According to rSCAN, Bi2DyO4Br (P4/mmm) has a max. atomic spin moment m_s of 4.850 Bohr magnetons.